Simulation summary

formula & symmetry & method & extinction ratio of the wire grid at 248 nm [dB] & WGP transmittance at 248 nm [%] \\
\hline
tetragonal TiWRe & P4mm & Meep, on r2SCAN & 34.7 & 54 \\
ZrNi6Si6 & P6/mmm & Meep, on r2SCAN & 38.3 & 43 \\